First-principles data

triclinic Mg$_2$Ga$_2$O$_5$ (P-1) by r2SCAN meta-GGA -> ΔH$_f$ -2.5 eV atom⁻¹
orthorhombic BaSnRuO$_5$ (Pmma) by r2SCAN meta-GGA -> ΔH$_f$ -1.9 eV atom⁻¹
orthorhombic YAlB$_4$ (Cmmm) by r2SCAN meta-GGA -> ΔH$_f$ -0.5 eV atom⁻¹
triclinic Au$_2$RuSe$_3$ (P1) by r²SCAN+rVV10 -> ΔH$_f$ -0.2 eV atom⁻¹
Ca2PtGeP4 (P-1) by r2SCAN meta-GGA -> ΔH$_f$ -0.8 eV atom⁻¹
InNb3O6 (P1) by r2SCAN meta-GGA -> ΔH$_f$ -2.4 eV atom⁻¹
cubic Ni$_4$AlS$_4$ (P-43m) by r2SCAN meta-GGA -> ΔH$_f$ -0.5 eV atom⁻¹
monoclinic Cu$_2$HgRuSe$_4$ (P2$_1$) by r²SCAN+rVV10 -> ΔH$_f$ -0.3 eV atom⁻¹
orthorhombic Cs$_2$NiO$_3$ (Cmcm) by r2SCAN meta-GGA -> ΔH$_f$ -1.2 eV atom⁻¹
monoclinic CoZn$_2$In (P2$_1$) by r2SCAN meta-GGA -> ΔH$_f$ 0.0 eV atom⁻¹
rhombohedral Ti$_3$Mo$_2$C$_3$N$_2$ (R-3m) by r2SCAN meta-GGA -> ΔH$_f$ -1.1 eV atom⁻¹
tetragonal Co$_2$Be$_2$Al (P4/mmm) by r2SCAN meta-GGA -> ΔH$_f$ -0.3 eV atom⁻¹
orthorhombic LiFe$_3$Ni$_3$SiP$_3$ (Amm2) by r2SCAN meta-GGA -> ΔH$_f$ -0.5 eV atom⁻¹
FeAl3N4 (P3m1) by r2SCAN meta-GGA -> ΔH$_f$ -1.2 eV atom⁻¹
orthorhombic K$_3$InAs$_2$ (Ibam) by r²SCAN+rVV10 -> ΔH$_f$ -0.6 eV atom⁻¹
rhombohedral Na$_4$InO$_2$F$_3$ (R-3m) by r2SCAN meta-GGA -> ΔH$_f$ -2.5 eV atom⁻¹